Compound, Space group, Functional, Computed HISS band gap [eV], Computed HISS minimum direct gap minus fundamental gap [eV], observed
AlZn₂PN₄, I4̄, HISS, 5.11, 0.57, -
beryllium oxide, F4̄3m, HISS, 9.70, 1.07, BeO (P63mc): band gap 10.4 eV
SiSeS, I2₁2₁2₁, HISS, 3.97, 0.00, -
CuAsS, Imm2, HISS, 0.86, 0.34, -
As₂TeS₂, C2, HISS, 1.96, 0.11, -
Si₂B₇P₇, R3m, HISS, 1.39, 0.00, -